Formula & Space group & Case & Method & Remark & Result & measured \\
\hline
tetragonal ordered HgS$_{0.5}$Te$_{0.5}$(110) surface & I-42d & film thickness 6.6 Å & HSE06 hybrid DFT & - & ionization potential 5.6 eV & - \\
tetragonal PtSi(100) surface & I4/mcm & film thickness 8.2 Å & HSE06 hybrid DFT & - & calculated band gap 0.0 eV & bulk PtSi (B31, Pnma): band gap = 0 eV (a metal, no gap) \\
monoclinic VAu & P2$_1$/m & - & r2SCAN meta-GGA & - & shortest distance between two atoms 2.473 Å & - \\
cubic La$_6$CSb$_2$ & Fm-3m & - & MACE-MPA-0 (machine-learned potential) & - & bulk modulus 42 GPa & - \\
rocksalt InAs & - & Pb replacing In, 1 of 16 replaced & GGA-PBEsol & - & density of states within about 0.4 eV of the Fermi level 0.529 states/eV per atom & - \\
tetragonal CoAl$_2$ & P4/mmm & neutral Al self-interstitial, in the aluminum-rich limit, using a cell of 24 atoms & GGA-PBEsol & - & formation energy 1.0 eV & - \\
Pd2AgZn6 & P-62m & (10-10) surface, 12.8 Å film & r²SCAN+SOC & - & calculated band gap 0.0 eV & - \\
Hf3Fe2Cu & P4/mmm & (110) surface, 10.9 Å film & r2SCAN meta-GGA & - & mean distance to the nearest neighbour 2.625 Å; distance between the film's outermost nuclei 8.948 Å; shortest distance between two atoms 2.474 Å & - \\
LaZrAs & P4/nmm & - & PET-MAD-S 1.6 (machine-learned potential) & - & lowest optical phonon at the zone centre (negative if imaginary) 77.48 cm⁻¹ & - \\
orthorhombic Ta$_5$Ru$_6$Cu(001) surface & Immm & film thickness 6.6 Å & rev-vdW-DF2 & doubtful: it includes the strain energy of another functional's geometry & surface energy 2.9 J/m2 & - \\
tetragonal Pd$_4$NiIn$_5$(110) surface & P4/mmm & film thickness 9.1 Å & HSE06 hybrid DFT & - & work function 4.5 eV & - \\
monoclinic AgAlSiTe$_2$Se$_2$ & C2 & - & HSE06 hybrid DFT & - & volume 28 Å³/atom & - \\
orthorhombic In$_2$GaAl$_3$Sb$_6$ & Pmm2 & neutral Ga on the In site, simulation box of 48 atoms & HSE06 hybrid DFT & - & calculated widest gap near the Fermi level 1.094 eV; calculated gap between filled and empty levels 1.094 eV & - \\
triclinic W$_2$TiMoTe$_8$ & P1 & neutral Te on the W site, simulation box of 24 atoms & DFT-LDA & - & density of states within about 0.4 eV of the Fermi level 0.630 states/eV per atom & - \\
trigonal WTiSi$_3$C$_5$ & P3m1 & N replacing C (next to 1 Si and 3 Ti), 1 of 20 replaced & SevenNet-0 (machine-learned potential) & doubtful: the cell's symmetry or starting geometry may have kept it from a lower structure & substitution energy -2.8 eV & - \\
Zr$_3$C$_2$Sn MAX phase & - & Mo replacing Zr (3-fold site), 1 of 18 replaced & MACE-MPA-0 (machine-learned potential) & - & substitution energy 1.4 eV & - \\
monoclinic Nb$_6$O & C2/m & neutral vacancy on the Nb sublattice (site 1 of 2), in the niobium-rich limit, using a cell of 28 atoms & r2SCAN meta-GGA & - & formation energy 3.3 eV & - \\
tetragonal LaAgSb$_2$ & P4/nmm & neutral B interstitial, simulation box of 32 atoms & r2SCAN meta-GGA & - & largest shift of a host atom 0.086 Å & - \\
In3Al3P4As2 & P3m1 & neutral P vacancy (site 3 of 4), 36-atom cell & r²SCAN+D3(BJ) & - & largest spin moment on one atom 0.100 μB & - \\
hexagonal CaAuAs(11-20) surface & P-6m2 & film thickness 10.8 Å & HSE06 hybrid DFT & - & work function 3.9 eV & - \\
MgBiO3 & R-3 & (11-20) surface, 8.4 Å film & HSE06 hybrid DFT & - & ionization potential 6.7 eV & - \\
monoclinic ordered Sr$_{0.5}$Ca$_{0.5}$PdGa$_2$Si & C2 & - & r²SCAN+SOC & - & density of states within about 0.4 eV of the Fermi level 0.299 states/eV per atom; energy of mixing from CaPdGa2Si and SrPdGa2Si in the Imm2 structure 3.930 meV/atom & - \\
VRu & - & (110) film, about 13 Å thick & HSE06 hybrid DFT & - & work function 4.6 eV & - \\
tetragonal ordered Sr$_{0.8}$Ca$_{0.2}$Te & I4/mmm & - & r²SCAN+D4 & - & calculated band gap 2.1 eV & - \\